* hcp aluminum (space group #194): rev-vdW-DF2 (remark: without LO-TO splitting) highest-frequency Γ mode without LO–TO splitting 278 cm-1
* In3P2As (space group C222): AM05 computed minimum vertical band gap 0.176 eV
* monoclinic Cd5 Pb3 Te8 (space group #8), using the Cd5Hg3Te8 cell parameters: DFT-PBE hole conductivity effective mass (directional harmonic mean) 0.819 mₑ
* orthorhombic Cs1 N1 S1 (space group #38): DFT-PBEsol (remark: without LO-TO splitting) highest-frequency Γ mode without LO–TO splitting 1056 cm-1
* Co3Bi2S2 (space group C2/m): DFT-PBEsol (remark: doubtful: it includes the strain energy of another functional's geometry) formation energy from the elements -0.29 eV per atom
* cubic Al1 Co2 Ni1 (space group #225), external pressure of 6 GPa: DFT-PBE magnetic moment per atom 0.59 Bohr magnetons per atom
* orthorhombic B1 Ga1 O2 S1 (space group #46), under +3.6% shear between [010] and [001]: DFT-PBEsol computed band gap E_g 1.63 eV
* Al2PAs (space group P3m1): SevenNet-0 (machine-learned potential) shear modulus (VRH average) 35.69 GPa, Hill Young's modulus E_H 93.22 GPa, elastic modulus C11 132.9 GPa, elastic modulus C12 56.49 GPa, elastic modulus C13 50.22 GPa, elastic modulus C33 140.9 GPa